Relaxed structures from a DFT study of Au on Al's site at the Al core of the 30° Shockley partial in AlSb (F-43m)

They can include metastable forms and reference structures, such as a clean host or a free molecule. Learned potentials proposed many of the starting structures, and made any amorphous part.

The defect in the dipole's cell (Al287AuSb288), relaxed in r2SCAN:
576
Lattice="23.3494 -21.4254 1.0394 22.1577 21.4254 -0.9375 0 0 17.4789" pbc="T T T"
Sb 13.611 10.246 -0.398
Al 16.153 11.132 -0.266
Al 31.294 11.142 -0.329
Sb 18.732 6.686 -0.207
Sb 26.315 6.668 -0.165
Al 21.262 7.566 -0.169
Al 28.831 7.552 -0.221
Sb 21.229 10.24 -0.192
Sb 28.792 10.225 -0.237
Al 23.754 11.124 -0.185
Sb 16.177 13.813 -0.248
Sb 23.752 13.799 -0.155
Al 18.716 14.701 -0.17
Al 26.271 14.688 -0.185
Sb 23.879 3.106 -0.075
Al 18.804 4.014 -0.131
Al 26.395 3.995 -0.094
Sb 18.782 17.378 -0.088
Sb 26.295 17.363 -0.108
Al 21.322 18.282 -0.055
Sb 14.119 -0.487 0.136
Sb 21.496 -0.45 0.07
Sb 29.211 -0.449 0.097
Al 24.01 0.435 0.06
Al 16.575 0.458 0.052
Al 31.769 0.46 0.051
Al 21.651 -3.121 0.191
Al 14.142 -3.168 0.298
Al 29.29 -3.126 0.279
Sb 31.91 -7.571 0.429
Sb 34.475 -3.922 0.434
Al 11.684 -6.866 0.496
Al 34.441 -6.621 0.529
Sb 11.711 -4.236 0.503
Sb 9.134 -7.628 0.638
Al 6.64 -3.152 0.765
Al 37.05 -3.055 0.839
Sb 6.693 -0.459 0.924
Al 4.243 0.484 1.032
Sb 44.894 -0.463 1.146
Sb 37.138 -0.404 1.137
Al 42.393 0.444 1.2
Sb 4.607 3.14 1.309
Al 7.176 4.008 1.389
Sb 7.237 6.687 1.493
Al 37.651 4.155 1.601
Sb 37.655 6.803 1.645
Al 9.789 7.543 1.703
Sb 12.442 3.073 1.826
Al 32.592 7.626 1.808
Sb 32.568 10.286 1.83
Al 12.343 11.165 1.763
Sb 35.19 3.323 1.947
Sb 14.913 6.681 1.871
Sb 17.429 10.248 1.933
Sb 10.434 -0.669 1.991
Al 14.971 4.005 1.957
Al 30.167 4.001 2.032
Sb 22.529 6.673 2.025
Sb 30.101 6.678 1.955
Al 17.449 7.571 1.963
Al 25.051 7.556 2.018
Sb 25.014 10.229 1.997
Al 19.962 11.132 1.99
Al 27.532 11.113 1.955
Sb 19.974 13.809 2.018
Sb 27.52 13.785 1.982
Al 22.503 14.698 2.04
Sb 20.081 3.116 2.077
Sb 27.661 3.105 2.094
Al 22.604 4 2.095
Sb 22.555 17.374 2.124
Al 25.079 18.28 2.105
Sb 25.311 -0.458 2.238
Al 27.823 0.433 2.213
Al 22.925 -17.392 2.34
Sb 17.735 -0.448 2.297
Al 12.82 0.447 2.253
Al 20.243 0.448 2.254
Sb 20.41 -18.299 2.37
Sb 22.993 -14.716 2.431
Al 25.519 -13.828 2.446
Sb 22.935 -4.01 2.383
Al 17.88 -3.12 2.406
Al 25.457 -3.128 2.394
Sb 32.818 -0.528 2.412
Al 18.004 -13.77 2.494
Sb 25.544 -11.151 2.481
Sb 17.992 -11.107 2.528
Al 28.075 -10.271 2.532
Al 20.507 -10.232 2.479
Sb 20.477 -7.562 2.465
Sb 28.065 -7.595 2.508
Al 15.421 -6.703 2.547
Al 22.997 -6.682 2.452
Sb 15.378 -4.028 2.498
Sb 30.561 -4.039 2.501
Al 30.598 -6.713 2.591
Al 10.398 -3.283 2.615
Al 33.109 -3.166 2.587
Au 35.129 0.727 2.627
Sb 33.165 -11.187 2.694
Al 12.936 -10.283 2.67
Sb 12.921 -7.621 2.706
Sb 35.711 -7.565 2.745
Al 7.872 -6.756 2.838
Sb 7.884 -4.092 2.898
Al 38.256 -6.692 2.962
Sb 38.307 -4.012 3.025
Al 8.159 0.456 2.994
Al 40.866 -3.132 3.135
Sb 3.074 -0.463 3.226
Sb 41.071 -0.455 3.336
Al 38.552 0.436 3.296
Al 0.579 0.456 3.281
Sb 8.502 3.081 3.558
Sb 38.832 3.111 3.717
Al 11.08 3.909 3.943
Sb 11.076 6.612 3.919
Al 36.369 7.628 3.851
Al 33.847 4.245 4.025
Sb 33.819 6.873 4.019
Al 13.611 7.551 4.033
Sb 13.612 10.245 3.974
Al 31.31 11.14 4.039
Al 28.836 7.568 4.141
Sb 28.798 10.239 4.131
Al 16.149 11.142 4.105
Sb 16.166 13.828 4.122
Sb 16.26 3.113 4.183
Sb 31.424 3.115 4.21
Al 18.796 4.002 4.243
Sb 18.727 6.677 4.164
Sb 26.323 6.671 4.201
Al 21.258 7.561 4.202
Sb 21.231 10.237 4.177
Al 23.757 11.125 4.185
Sb 23.765 13.802 4.213
Al 18.707 14.708 4.201
Al 26.287 14.694 4.184
Sb 23.879 3.109 4.291
Al 26.391 3.997 4.27
Sb 18.76 17.386 4.284
Sb 26.339 17.374 4.259
Al 21.298 18.283 4.316
Sb 21.541 -0.452 4.428
Al 24.046 0.439 4.415
Al 16.412 0.45 4.45
Sb 24.165 -18.292 4.522
Al 26.701 -17.39 4.542
Sb 28.962 -0.478 4.467
Al 31.434 0.421 4.454
Al 19.167 -17.394 4.575
Sb 26.778 -14.714 4.635
Al 21.736 -13.82 4.626
Sb 24.255 -7.583 4.647
Sb 19.153 -4.014 4.588
Sb 26.726 -4.032 4.604
Al 21.664 -3.123 4.559
Al 29.253 -3.14 4.65
Sb 13.881 -0.469 4.563
Sb 19.221 -14.713 4.661
Al 29.317 -13.832 4.708
Sb 29.354 -11.151 4.731
Sb 21.752 -11.143 4.662
Al 24.275 -10.258 4.663
Al 16.723 -10.245 4.724
Sb 16.699 -7.577 4.717
Al 19.211 -6.686 4.653
Al 26.784 -6.705 4.679
Al 14.1 -3.138 4.672
Sb 14.216 -11.144 4.824
Sb 31.906 -7.577 4.802
Sb 34.469 -3.965 4.821
Al 31.895 -10.268 4.855
Al 11.625 -6.693 4.874
Al 34.445 -6.658 4.91
Sb 11.591 -3.996 4.887
Sb 9.13 -7.617 5.008
Al 6.707 -3.158 5.13
Al 34.876 0.785 5.145
Al 37.025 -3.083 5.194
Sb 6.973 -0.475 5.235
Al 4.441 0.451 5.363
Sb 44.782 -0.458 5.528
Sb 37.253 -0.407 5.496
Al 42.273 0.454 5.574
Sb 4.639 3.123 5.669
Al 7.196 3.999 5.739
Al 37.594 4.075 5.91
Sb 7.248 6.68 5.851
Sb 37.619 6.739 6.009
Sb 35.081 3.258 6.132
Al 9.796 7.542 6.067
Al 12.346 11.162 6.138
Sb 12.404 3.047 6.22
Sb 14.902 6.663 6.246
Al 32.571 7.653 6.234
Sb 32.561 10.307 6.227
Al 14.951 3.98 6.337
Sb 30.085 6.691 6.328
Al 17.442 7.56 6.333
Sb 17.427 10.24 6.297
Al 27.532 11.108 6.328
Sb 20.088 3.115 6.445
Al 30.143 4.016 6.371
Sb 22.533 6.671 6.393
Al 25.054 7.554 6.386
Sb 25.014 10.226 6.367
Al 19.962 11.127 6.356
Sb 19.977 13.806 6.379
Sb 27.516 13.778 6.359
Al 22.506 14.698 6.403
Sb 27.642 3.107 6.467
Al 22.609 3.999 6.466
Sb 22.562 17.375 6.477
Al 25.087 18.284 6.457
Sb 17.765 -0.453 6.6
Sb 25.252 -0.467 6.643
Sb 32.899 -0.404 6.557
Al 20.266 0.447 6.589
Al 27.743 0.435 6.639
Al 22.91 -17.391 6.717
Sb 20.387 -18.298 6.751
Sb 22.986 -14.715 6.804
Al 25.512 -13.819 6.819
Sb 20.465 -7.576 6.842
Al 22.985 -6.693 6.827
Sb 15.381 -4.034 6.84
Sb 22.922 -4.02 6.761
Al 17.882 -3.125 6.761
Al 25.443 -3.136 6.77
Al 12.671 0.429 6.807
Al 17.972 -13.805 6.858
Sb 17.974 -11.134 6.901
Sb 25.545 -11.142 6.852
Al 28.079 -10.259 6.906
Al 20.492 -10.25 6.852
Sb 28.076 -7.58 6.878
Al 15.427 -6.706 6.903
Sb 30.578 -4.001 6.867
Al 33.109 -3.065 6.915
Al 12.934 -10.284 7.009
Sb 12.924 -7.623 7.003
Al 30.612 -6.685 6.961
Sb 33.167 -11.188 7.063
Sb 35.712 -7.57 7.128
Al 7.868 -6.768 7.219
Al 10.374 -3.28 7.191
Al 38.249 -6.673 7.334
Sb 7.864 -4.108 7.306
Sb 38.282 -3.981 7.413
Al 40.845 -3.121 7.511
Sb 3.109 -0.455 7.511
Al 8.004 0.484 7.549
Al 0.605 0.457 7.581
Sb 40.955 -0.436 7.736
Sb 10.373 -0.663 7.806
Al 38.424 0.505 7.824
Sb 8.466 3.111 7.949
Sb 38.76 3.16 8.103
Al 36.361 7.616 8.218
Al 11.058 3.924 8.325
Sb 11.068 6.623 8.292
Sb 13.614 10.244 8.345
Al 33.852 4.056 8.376
Sb 33.851 6.729 8.366
Al 13.608 7.551 8.404
Al 31.291 11.147 8.423
Sb 18.736 6.684 8.531
Al 28.825 7.555 8.524
Sb 21.231 10.239 8.546
Sb 28.79 10.227 8.507
Al 16.153 11.141 8.466
Sb 16.175 13.826 8.478
Sb 16.284 3.114 8.551
Sb 31.378 3.14 8.57
Al 18.809 4.012 8.611
Sb 26.311 6.668 8.578
Al 21.265 7.564 8.571
Al 23.757 11.122 8.556
Sb 23.754 13.798 8.583
Al 18.716 14.708 8.562
Al 26.273 14.686 8.555
Sb 18.777 17.386 8.636
Sb 26.297 17.362 8.63
Al 31.579 0.482 8.705
Sb 23.875 3.105 8.669
Al 26.389 3.996 8.651
Al 21.318 18.287 8.674
Sb 21.487 -0.453 8.817
Sb 29.082 -0.457 8.793
Al 23.997 0.433 8.814
Al 16.58 0.458 8.796
Sb 24.175 -18.294 8.88
Al 19.13 -17.394 8.946
Al 26.711 -17.392 8.897
Al 21.647 -3.125 8.933
Sb 14.123 -0.487 8.879
Sb 19.204 -14.715 9.031
Sb 26.784 -14.716 8.995
Al 21.725 -13.823 8.995
Sb 21.75 -11.146 9.032
Al 24.274 -10.257 9.034
Sb 24.262 -7.581 9.016
Al 19.194 -6.688 9.025
Al 26.79 -6.696 9.048
Sb 19.133 -4.014 8.961
Sb 26.737 -4.021 8.972
Al 14.143 -3.168 9.039
Al 29.264 -3.125 9.018
Al 29.326 -13.84 9.07
Sb 29.359 -11.155 9.099
Al 16.706 -10.254 9.094
Sb 16.679 -7.581 9.09
Sb 14.19 -11.138 9.192
Al 31.898 -10.264 9.222
Sb 31.908 -7.569 9.171
Al 11.684 -6.865 9.239
Sb 11.713 -4.236 9.245
Sb 34.456 -3.916 9.172
Al 34.439 -6.621 9.271
Sb 9.134 -7.625 9.385
Al 6.642 -3.154 9.504
Al 37.018 -3.056 9.615
Sb 6.694 -0.46 9.659
Al 4.244 0.484 9.762
Sb 44.856 -0.454 9.859
Al 42.343 0.453 9.896
Sb 37.16 -0.39 10.029
Sb 4.61 3.139 10.047
Al 7.178 4.009 10.128
Sb 7.239 6.688 10.232
Al 37.571 4.085 10.339
Sb 37.617 6.746 10.386
Al 9.79 7.545 10.443
Al 12.344 11.169 10.503
Sb 12.444 3.073 10.566
Sb 35.068 3.259 10.572
Sb 14.915 6.68 10.612
Al 32.591 7.614 10.563
Sb 32.57 10.276 10.578
Sb 10.434 -0.669 10.732
Al 14.972 4.004 10.697
Sb 30.098 6.678 10.701
Al 17.451 7.571 10.699
Sb 17.43 10.248 10.664
Sb 25.014 10.228 10.741
Al 19.963 11.134 10.725
Al 27.533 11.111 10.701
Sb 27.519 13.783 10.725
Sb 20.086 3.115 10.822
Sb 27.659 3.104 10.841
Al 22.61 3.999 10.844
Al 30.163 4.003 10.789
Sb 22.532 6.672 10.768
Al 25.054 7.554 10.766
Sb 19.974 13.811 10.75
Al 22.503 14.7 10.774
Al 25.078 18.281 10.839
Sb 32.733 -0.457 10.927
Sb 22.554 17.377 10.854
Sb 25.308 -0.461 10.992
Sb 17.739 -0.448 11.043
Al 12.82 0.447 10.994
Al 20.248 0.448 11.006
Al 27.818 0.433 10.976
Sb 20.387 -18.297 11.103
Al 22.911 -17.393 11.074
Sb 22.93 -4.015 11.125
Al 17.88 -3.122 11.148
Al 25.452 -3.132 11.138
Sb 22.987 -14.717 11.168
Al 17.971 -13.804 11.233
Al 25.515 -13.827 11.184
Sb 25.544 -11.149 11.22
Al 20.492 -10.248 11.219
Sb 20.47 -7.575 11.205
Sb 28.07 -7.587 11.247
Al 22.99 -6.689 11.193
Sb 15.379 -4.03 11.239
Sb 30.563 -4.018 11.239
Sb 17.976 -11.133 11.266
Al 28.076 -10.265 11.272
Al 15.421 -6.706 11.287
Al 30.603 -6.695 11.331
Al 33.09 -3.086 11.296
Sb 33.166 -11.184 11.433
Al 12.937 -10.29 11.412
Sb 12.921 -7.626 11.447
Al 10.397 -3.283 11.355
Al 35.056 0.715 11.371
Sb 35.714 -7.559 11.485
Al 7.871 -6.756 11.584
Sb 7.883 -4.092 11.641
Al 38.263 -6.698 11.699
Al 8.156 0.456 11.732
Sb 38.321 -4.019 11.769
Al 40.882 -3.14 11.875
Sb 3.069 -0.461 11.95
Al 0.573 0.459 11.993
Sb 41.147 -0.469 12.084
Al 38.652 0.41 12.156
Sb 8.502 3.08 12.297
Sb 38.804 3.106 12.465
Al 36.371 7.612 12.598
Al 11.079 3.908 12.682
Sb 11.076 6.612 12.657
Sb 13.612 10.245 12.712
Al 33.883 4.173 12.786
Sb 33.836 6.813 12.754
Al 13.61 7.551 12.771
Al 16.153 11.132 12.838
Al 31.314 11.13 12.787
Sb 16.26 3.113 12.924
Sb 18.726 6.679 12.902
Sb 26.33 6.667 12.949
Al 21.257 7.564 12.942
Al 28.845 7.558 12.897
Sb 21.229 10.24 12.915
Sb 28.801 10.232 12.877
Al 23.755 11.128 12.925
Sb 16.175 13.813 12.854
Al 18.712 14.7 12.939
Al 26.284 14.697 12.924
Sb 23.892 3.108 13.04
Sb 31.441 3.102 12.956
Al 18.796 4.004 12.983
Al 26.408 3.992 13.027
Sb 23.761 13.806 12.951
Sb 18.771 17.376 13.023
Sb 26.335 17.378 12.997
Al 21.306 18.281 13.053
Sb 21.557 -0.45 13.179
Sb 29.042 -0.464 13.203
Al 16.41 0.45 13.191
Al 24.069 0.438 13.178
Al 31.545 0.409 13.157
Sb 24.161 -18.29 13.252
Al 19.146 -17.395 13.311
Al 26.698 -17.388 13.276
Sb 19.155 -4.016 13.329
Sb 26.735 -4.025 13.344
Al 21.666 -3.122 13.302
Sb 13.88 -0.469 13.303
Sb 19.214 -14.716 13.399
Sb 26.78 -14.712 13.371
Al 21.732 -13.821 13.363
Al 29.319 -13.827 13.445
Sb 21.75 -11.144 13.401
Al 24.275 -10.256 13.402
Sb 24.259 -7.58 13.386
Al 19.211 -6.688 13.393
Al 26.788 -6.699 13.418
Al 14.099 -3.139 13.412
Al 29.262 -3.129 13.394
Sb 29.359 -11.145 13.469
Al 16.721 -10.252 13.464
Sb 16.699 -7.582 13.456
Sb 31.917 -7.562 13.538
Sb 34.486 -3.91 13.536
Sb 14.216 -11.157 13.564
Al 31.9 -10.256 13.592
Al 11.624 -6.695 13.613
Al 34.452 -6.616 13.636
Sb 11.59 -3.997 13.627
Sb 9.131 -7.624 13.752
Al 6.702 -3.155 13.869
Al 37.077 -3.101 13.965
Sb 6.965 -0.472 13.972
Al 35.144 0.709 13.993
Al 4.432 0.454 14.097
Sb 44.832 -0.463 14.262
Al 42.342 0.455 14.319
Sb 37.477 -0.476 14.378
Sb 4.635 3.125 14.404
Al 7.193 3.999 14.476
Sb 7.247 6.681 14.588
Al 37.622 4.081 14.684
Sb 37.636 6.744 14.757
Al 9.794 7.543 14.804
Sb 35.139 3.222 14.911
Al 12.343 11.169 14.871
Sb 12.402 3.047 14.958
Sb 14.9 6.663 14.985
Al 32.6 7.612 14.978
Sb 17.425 10.239 15.037
Sb 32.573 10.275 14.965
Al 14.948 3.98 15.075
Al 30.193 3.989 15.142
Sb 22.532 6.674 15.132
Sb 30.107 6.669 15.077
Al 17.44 7.56 15.072
Al 25.054 7.555 15.126
Sb 25.012 10.228 15.106
Al 19.96 11.127 15.096
Al 27.53 11.109 15.067
Sb 19.976 13.804 15.122
Sb 27.513 13.78 15.098
Al 22.504 14.698 15.143
Sb 20.088 3.117 15.185
Sb 27.68 3.101 15.222
Al 22.61 4.001 15.206
Sb 22.561 17.375 15.22
Al 25.085 18.285 15.198
Sb 17.765 -0.453 15.339
Sb 33.012 -0.392 15.297
Al 20.265 0.449 15.329
Al 22.912 -17.387 15.45
Sb 25.323 -0.457 15.395
Al 27.842 0.43 15.4
Sb 20.391 -18.291 15.48
Sb 22.991 -14.711 15.539
Sb 22.934 -4.012 15.501
Al 17.881 -3.124 15.5
Al 25.457 -3.129 15.512
Al 12.666 0.429 15.545
Al 17.984 -13.798 15.602
Al 25.516 -13.815 15.555
Sb 17.982 -11.127 15.641
Sb 25.549 -11.138 15.589
Al 28.083 -10.254 15.643
Al 20.498 -10.243 15.592
Sb 20.472 -7.57 15.581
Sb 28.084 -7.574 15.615
Al 15.427 -6.708 15.641
Al 22.993 -6.686 15.566
Sb 15.381 -4.035 15.578
Sb 30.6 -3.994 15.602
Al 12.936 -10.287 15.746
Sb 12.924 -7.626 15.74
Al 30.62 -6.677 15.697
Al 33.136 -3.052 15.659
Sb 33.167 -11.187 15.799
Sb 35.71 -7.561 15.856
Al 10.371 -3.279 15.929
Al 7.866 -6.766 15.956
Sb 7.861 -4.106 16.044
Al 38.262 -6.71 16.075
Sb 38.317 -4.039 16.158
Al 40.868 -3.136 16.256
Sb 3.118 -0.455 16.255
Al 0.619 0.458 16.332
Al 7.997 0.484 16.288
Sb 10.368 -0.662 16.544
Sb 41.106 -0.461 16.497
Al 38.617 0.474 16.617
Sb 8.462 3.111 16.687
Sb 38.812 3.155 16.857
Sb 11.066 6.622 17.03
Al 36.374 7.629 16.959
Al 11.055 3.924 17.064
Sb 33.882 6.699 17.123
Al 13.605 7.553 17.141
Al 33.949 4.011 17.184
Sb 16.28 3.114 17.289
Sb 31.456 3.114 17.343
Sb 24.175 -18.291 17.617
Al 26.711 -17.391 17.635
Al 19.161 -17.383 17.69
Sb 26.784 -14.715 17.733
Al 21.741 -13.814 17.735
Sb 19.136 -4.009 17.699
Sb 26.755 -4.011 17.711
Sb 19.226 -14.704 17.773
Al 29.326 -13.84 17.809
Sb 29.359 -11.155 17.837
Sb 21.761 -11.137 17.771
Al 16.712 -10.247 17.834
Al 24.283 -10.249 17.772
Sb 16.683 -7.575 17.828
Sb 24.271 -7.572 17.755
Al 19.198 -6.683 17.763
Al 26.8 -6.689 17.786
Sb 14.195 -11.127 17.93
Al 31.898 -10.265 17.96
